Calculated properties

Compound	System	Method	Remark	Excess stress per surface in the direction of the 3.10 Å cell edge (positive values tensile) [N/m]	Excess stress per surface transverse to the 3.10 Å cell edge (positive values tensile) [N/m]	per-face excess shear stress magnitude along the 3.10 Å cell vector [N/m]
unsupported w-AlN(0001) film (P6_3mc, 2 cation layers)	bare, faces named by its polarization as cut	r²SCAN+rVV10	not checked against measurements; the film left that phase as it relaxed, and what it became depends on the search	-4.37	-4.38	0.00